Computed values

DFT-HSE06 gives Rb3La2PuS6 (C2/m) a computed direct band gap of 2.87 eV.

r²SCAN+rVV10 gives rhombohedral AgInTe2 (silver indium telluride) (R3m) a formation energy per atom of -0.26 eV/atom. In experiments on AgInTe2 (I-42d), the formation enthalpy is -123 kJ/mol, or -0.3187 eV/atom.

DFT-HSE06 predicts that trigonal KAu3Te2 (P-3m1) has a computed E_gap of 1.26 eV.

DFT-r2SCAN gives tetragonal TaPd6Ga (P4/mmm) a product of resistivity and electron mean free path along the least favourable axis of 45.3 ×10⁻¹⁶ Ω m².

r²SCAN+rVV10 predicts that CsLaMgTe3 (Cmcm) has an energy offset between the first and second valence bands of 0.00 eV.

r²SCAN with spin–orbit coupling gives tetragonal BaTiCuAs2 (I-4m2) a MAE density of -0.10 MJ/m³, an E_MCA of -0.072 meV per magnetic atom and a spin magnetization of 0.08 T.

DFT-r2SCAN gives orthorhombic Ti4CuC2 (Cmcm) an incompressibility of 184 GPa.

DFT-r2SCAN gives the Mössbauer signal from 193Ir nuclei in monoclinic AgIrF6 (C2/m) an Ir Mössbauer shift δ (w.r.t. Ir metal) of -0.71 mm/s.

r²SCAN+rVV10 shifted to the HSE06 gap predicts that Cs2CdO2 (C2/m) has a real part of the refractive index for E ∥ b at 589 nm of 1.81, a refractive index for 589 nm light polarised at an angle of 29° to the a-axis of 1.91 and a RI at 589 nm (59° from the c axis) of 2.08.

DFT-r2SCAN gives monoclinic Y5ScP6 (C2/m) a Fermi-level density of states of 0.079 per eV per atom.

DFT-r2SCAN gives cubic NbVMn2 (Fm-3m) a Nb local moment of -0.92 μ_B, a V local moment of -2.10 μ_B and a Mn local moment of 2.55 μ_B.

r²SCAN+rVV10 shifted to the HSE06 gap predicts that trigonal BaHgPaBr6 (P-31c) has a real part of the refractive index at 589 nm with the electric field perpendicular to c of 1.83 and a n (E ∥ c, λ = 589 nm) of 1.81.

DFT-r2SCAN predicts that orthorhombic CuAgAl2 (Cmcm) has a first-neighbor distance r(Cu–Al) of 2.56 Å and a first-neighbor distance r(Ag–Al) of 2.76 Å.

DFT-r2SCAN gives orthorhombic Cu3TaTe2S2 (Cmm2) a 44 component of the elastic stiffness tensor in Voigt notation of 20.9 GPa, a 55 component of the elastic stiffness tensor in Voigt notation of 19.3 GPa and a 66 component of the elastic stiffness tensor in Voigt notation of 29.1 GPa.

DFT-r2SCAN predicts that tetragonal Zr4ZnAl (I422) has an avg. Bader vol. (Zr) of 19.9 Å³, an avg. Bader vol. (Zn) of 22.3 Å³ and an avg. Bader vol. (Al) of 19.7 Å³.

DFT-r2SCAN predicts that MgInGa2 (P4/mmm) has an atomic volume of 20.1 Å^3/atom.

DFT-HSE06 predicts that rhombohedral PmBr2F (R3m) (remark: 4f levels left out) has a computed E_gap of 4.79 eV.

r²SCAN+rVV10 gives triclinic C26H10F2N4S2 (P-1) a 11 component of the elastic stiffness tensor in Voigt notation of 23.5 GPa, a 12 component of the elastic stiffness tensor in Voigt notation of 7.1 GPa, a 13 component of the elastic stiffness tensor in Voigt notation of 5.2 GPa, a 22 component of the elastic stiffness tensor in Voigt notation of 24.8 GPa, a 23 component of the elastic stiffness tensor in Voigt notation of 12.4 GPa and a 33 component of the elastic stiffness tensor in Voigt notation of 37.4 GPa.

r²SCAN+U gives triclinic CsMnSn3O8 (P1) a first-neighbor distance r(Mn–O) of 1.92 Å, a first-neighbor distance r(Sn–O) of 1.98 Å and a first-neighbor distance r(Cs–O) of 3.05 Å.

DFT-r2SCAN gives hexagonal Sc3IrAl3Si2 (P-62m) a Sc-3d N(EF) per eV per Sc atom of 0.50, an Ir-5d N(EF) per eV per Ir atom of 0.22, an Al-3p N(EF) per eV per Al atom of 0.13 and a Si-3p N(EF) per eV per Si atom of 0.065.

DFT-r2SCAN gives tetragonal ScFePd4Ga2 (P4/mmm) a maximum spin moment within an atomic sphere of 3.27 μ_B.

r²SCAN+U gives monoclinic HfVO4 (C2/m) an energy above the ground-state hull of 45 meV per atom, a ρ_calc of 6.26 g/cm³ and a ΔEf with SOC of -3.133 eV/atom.

DFT-r2SCAN predicts that Na2PdCl4 (P4/ncc) has a 11 component of the elastic stiffness tensor in Voigt notation of 29.9 GPa, a 12 component of the elastic stiffness tensor in Voigt notation of 16.5 GPa, a 13 component of the elastic stiffness tensor in Voigt notation of 12.8 GPa, a 33 component of the elastic stiffness tensor in Voigt notation of 30.1 GPa, a 44 component of the elastic stiffness tensor in Voigt notation of 7.0 GPa and a 66 component of the elastic stiffness tensor in Voigt notation of 16.3 GPa.

DFT-r2SCAN predicts that rhombohedral V2WCr6 (R-3) has a V-3d N(EF) per eV per V atom of 1.06, a W-5d N(EF) per eV per W atom of 0.52 and a Cr-3d N(EF) per eV per Cr atom of 0.49.

DFT-r2SCAN gives tetragonal CaCo4Sn2Ge4 (I-42m) a computed SOC-corrected band gap of 0.00 eV.

DFT-r2SCAN gives GaCr2Se4 (Fd-3m) a R at λ = 450 nm of 25 %, a R at λ = 550 nm of 29 %, a R at λ = 633 nm of 28 % and a R at λ = 650 nm of 27 %.

DFT-HSE06 predicts that Na3Ag3NiF8 (R-3m) has a computed E_gap of 3.70 eV.

DFT-r2SCAN predicts that cubic HfZrFeCo (F-43m) has a Hf-5d N(EF) per eV per Hf atom of 0.34, a Zr-4d N(EF) per eV per Zr atom of 0.42, a Fe-3d N(EF) per eV per Fe atom of 0.35 and a Co-3d N(EF) per eV per Co atom of 0.23.

r²SCAN+rVV10 shifted to the HSE06 gap predicts that monoclinic C12H6O4S2 (P21/c) has a refractive index for 589 nm light polarised at an angle of 46° to the a-axis of 2.00, a real part of the refractive index for E ∥ b at 589 nm of 2.06 and a RI at 589 nm (25° from the c axis) of 2.19.

r²SCAN+U gives orthorhombic SrCr10O15 (Cmce) a 44 component of the elastic stiffness tensor in Voigt notation of 106 GPa, a 55 component of the elastic stiffness tensor in Voigt notation of 84.4 GPa and a 66 component of the elastic stiffness tensor in Voigt notation of 78.4 GPa.

r²SCAN+rVV10 gives K2MgPa2Se6 (C2/m) an energy above the ground-state hull of 30 meV per atom, a cohesive energy (E_coh) of 4.64 eV/atom, a ρ_calc of 5.05 g/cm³ and a ΔEf with SOC of -1.589 eV/atom.

DFT-r2SCAN gives hexagonal La2CuAgSi2 (P-6m2) a formation energy per atom of -0.63 eV/atom.